DFT results

compound, space group, system, functional, density of states within about 0.4 eV of the Fermi energy [states/eV per atom]
CaMo6S8, R-3, "I substituting for S (next to 1 Ca and 3 Mo), 6.25% I", DFT-PBEsol, 0.485